Simulation summary

| compound | symmetry | method | remark | highest-frequency Γ mode without LO–TO splitting [cm⁻¹] |
|---|---|---|---|---|
| Hf2ZrC3 | P-3m1 | DFT-r2SCAN | without LO-TO splitting | 669 |